formula; case; functional; remark; result
β-Si₃N₄(0001) slab covered with 6.0 Cl/nm² and 6.0 NH/nm²; etch step (*N)2(*NH)SiCl + H2O(g) → (*N)2SiCl(OH)···*NH2 (H2O adding across the Si-N back bond (to *NH)), 1.50 nm² surface cell; r2SCAN+rVV10; "other bonds change too; the product isn't quite the equation's"; zero-point vibrational energy (ZPVE) contribution to the reaction energy from isolated reactants to product 0.12 eV
F-covered Ge(110) with one adatom bound to each topmost Ge; "etch step (*Ge)GeF3 + H2O(g) → *GeH + GeF3(OH)(g) (H2O breaking the last Ge-Ge back bond; once the site has reacted with 2 F2), 1.36 nm² surface cell"; r2SCAN+rVV10; "may include the relief of strain in an etched pit; other bonds change too"; ΔE_ZPE (separated reactants → separated products) -0.04 eV
La₂O₃ with an amorphous structure; reaction La-O + HBr → La-Br + H-O of one molecule with one La-O bond, for one 2.48 Å bond chosen as representative, with 7 O around the La under attack and 4 La around the leaving O, at 93°, 98° and 103° to the bond; r2SCAN+rVV10; "a learned potential made the glass; other bonds change too; the molecule falls apart with no barrier; the attacked bond doesn't fully break; includes a lasting rearrangement of the glass"; ZPE correction to the reaction energy (from the gas-phase molecule and pristine glass) 0.16 eV
α-cristobalite SiO₂(101) slab terminated by 4.9 single Si–OH groups per nm² of surface; etch step (*NH)Si(CH3)3 + HCl(g) → *NH2 + SiCl(CH3)3(g) (HCl breaking the last Si-N back bond), 1.63 nm² surface cell; r2SCAN+rVV10; -; ΔE_ZPE (separated reactants → separated products) 0.12 eV